DFT results

crystal; case; method; remark; Arrhenius activation energy of desorption of the gaseous product (250 °C) [eV]; log10 of the prefactor of desorption of the gaseous product in s⁻¹ (250 °C); log10 of the rate constant of desorption of the gaseous product in s⁻¹ (250 °C)
methylated amorphous SiO2 (a model of SiOCH), with 2.8 Si-CH3 and 1.4 OH per nm²; reaction O-H* + RuCpEt(CO)2 → O-RuEt(CO)2* + CpH (RuCpEt(CO)2 = dicarbonyl(cyclopentadienyl)(ethyl)ruthenium), 1.45 nm² cell, gas at 10 Pa; transition-state theory on r²SCAN+rVV10; "not checked against measurements; one patch of a glass that a learned potential made; the slab may have a lower form"; 0.92; 17.5; 8.6